Computed values

crystal & space group & functional & formation energy per atom [eV/atom] \\
\hline
Pb3Cu8O16 & P-4 & r2SCAN & -0.72 \\
Co2AgO4 & P2/c, #13 & r2SCAN+U & -0.89 \\